* rubidium–antimony neutral-atom pair in isolation, collision: head-on, energy: CM frame, electronic state: lowest found: scalar-relativistic CCSD(T) (remark: not checked against measurements) internuclear separation at closest approach for E = 1 eV 2.512 Å, internuclear separation at closest approach for E = 3 eV 2.232 Å, internuclear separation at closest approach for E = 10 eV 1.872 Å, internuclear separation at closest approach for E = 30 eV 1.559 Å, internuclear separation at closest approach for E = 100 eV 1.225 Å, internuclear separation at closest approach for E = 300 eV 0.944 Å
* hydrogen–barium neutral-atom pair in isolation, collision: head-on, energy: CM frame, electronic state: lowest found: scalar-relativistic PBE0 (remark: not checked against measurements) internuclear separation at closest approach for E = 1000 eV 0.2157 Å, internuclear separation at closest approach for E = 3000 eV 0.115 Å
* tantalum–rhenium neutral-atom pair in isolation, collision: head-on, energy: CM frame, electronic state: lowest found: scalar-relativistic r2SCAN (remark: not checked against measurements) internuclear separation at closest approach for E = 300 eV 0.975 Å, internuclear separation at closest approach for E = 1000 eV 0.756 Å, internuclear separation at closest approach for E = 3000 eV 0.577 Å
* isolated As⁰–As⁰ atom pair, collision: head-on, energy: CM frame, electronic state: lowest found: scalar-relativistic ωB97M-V (remark: not checked against measurements) internuclear separation at closest approach for E = 1000 eV 0.596 Å, internuclear separation at closest approach for E = 3000 eV 0.4144 Å
* chromium–thallium neutral-atom pair in isolation, collision: head-on, energy: CM frame, electronic state: lowest found: scalar-relativistic r2SCAN (remark: not checked against measurements; lacks spin-orbit coupling, which matters here) internuclear separation at closest approach for E = 1 eV 2.146 Å, internuclear separation at closest approach for E = 3 eV 1.970 Å, internuclear separation at closest approach for E = 10 eV 1.718 Å, internuclear separation at closest approach for E = 30 eV 1.451 Å, internuclear separation at closest approach for E = 100 eV 1.147 Å
* zinc–strontium neutral-atom pair in isolation, collision: head-on, energy: CM frame, electronic state: lowest found: scalar-relativistic LDA (remark: not checked against measurements) internuclear separation at closest approach for E = 1000 eV 0.604 Å, internuclear separation at closest approach for E = 3000 eV 0.4209 Å
* vanadium–rhodium neutral-atom pair in isolation, collision: head-on, energy: CM frame, electronic state: lowest found: scalar-relativistic LDA (remark: not checked against measurements) internuclear separation at closest approach for E = 1 eV 1.470 Å, internuclear separation at closest approach for E = 3 eV 1.434 Å, internuclear separation at closest approach for E = 10 eV 1.344 Å, internuclear separation at closest approach for E = 30 eV 1.205 Å, internuclear separation at closest approach for E = 100 eV 0.999 Å, internuclear separation at closest approach for E = 300 eV 0.797 Å
* helium–strontium neutral-atom pair in isolation, collision: head-on, energy: CM frame, electronic state: lowest found: scalar-relativistic CCSD(T) (remark: not checked against measurements) internuclear separation at closest approach for E = 1000 eV 0.2491 Å, internuclear separation at closest approach for E = 3000 eV 0.1414 Å
* lithium–boron neutral-atom pair in isolation, collision: head-on, energy: CM frame, electronic state: lowest found: scalar-relativistic LDA (remark: not checked against measurements) internuclear separation at closest approach for E = 1000 eV 0.1209 Å, internuclear separation at closest approach for E = 3000 eV 0.0539 Å
* phosphorus–lutetium neutral-atom pair in isolation, collision: head-on, energy: CM frame, electronic state: lowest found: scalar-relativistic Hartree-Fock (remark: not checked against measurements) internuclear separation at closest approach for E = 1000 eV 0.566 Å, internuclear separation at closest approach for E = 3000 eV 0.3966 Å
* hydrogen–osmium neutral-atom pair in isolation, collision: head-on, energy: CM frame, electronic state: lowest found: scalar-relativistic PBE0 (remark: not checked against measurements) internuclear separation at closest approach for E = 300 eV 0.3721 Å, internuclear separation at closest approach for E = 1000 eV 0.2238 Å, internuclear separation at closest approach for E = 3000 eV 0.1301 Å
* iron–thallium neutral-atom pair in isolation, collision: head-on, energy: CM frame, electronic state: lowest found: scalar-relativistic MP2 (remark: not checked against measurements; lacks spin-orbit coupling, which matters here; less sure, as one determinant describes the pair poorly) internuclear separation at closest approach for E = 3 eV 1.937 Å, internuclear separation at closest approach for E = 10 eV 1.692 Å, internuclear separation at closest approach for E = 30 eV 1.440 Å
* zinc–barium neutral-atom pair in isolation, collision: head-on, energy: CM frame, electronic state: lowest found: scalar-relativistic MP2 (remark: not checked against measurements) internuclear separation at closest approach for E = 1 eV 2.749 Å, internuclear separation at closest approach for E = 3 eV 2.251 Å, internuclear separation at closest approach for E = 10 eV 1.781 Å, internuclear separation at closest approach for E = 30 eV 1.449 Å, internuclear separation at closest approach for E = 100 eV 1.133 Å, internuclear separation at closest approach for E = 300 eV 0.889 Å
* an isolated pair of neutral He and Ar atoms, lowest electronic state found, head-on collision, by centre-of-mass energy: scalar-relativistic LDA (remark: the same calculation in r2SCAN missed its lab check on noble gases' repulsion below 80 eV) internuclear separation at closest approach for E = 1 eV 1.818 Å, internuclear separation at closest approach for E = 3 eV 1.541 Å, internuclear separation at closest approach for E = 10 eV 1.199 Å, internuclear separation at closest approach for E = 30 eV 0.847 Å, internuclear separation at closest approach for E = 100 eV 0.545 Å, internuclear separation at closest approach for E = 300 eV 0.3579 Å
* potassium–tin neutral-atom pair in isolation, collision: head-on, energy: CM frame, electronic state: lowest found: scalar-relativistic Hartree-Fock (remark: not checked against measurements) internuclear separation at closest approach for E = 1000 eV 0.600 Å, internuclear separation at closest approach for E = 3000 eV 0.4057 Å
* an isolated pair of neutral Br and Hg atoms, lowest electronic state found, head-on collision, by centre-of-mass energy: scalar-relativistic ωB97M-V (remark: not checked against measurements) internuclear separation at closest approach for E = 1 eV 2.049 Å, internuclear separation at closest approach for E = 3 eV 1.920 Å, internuclear separation at closest approach for E = 10 eV 1.708 Å, internuclear separation at closest approach for E = 30 eV 1.470 Å, internuclear separation at closest approach for E = 100 eV 1.192 Å, internuclear separation at closest approach for E = 300 eV 0.951 Å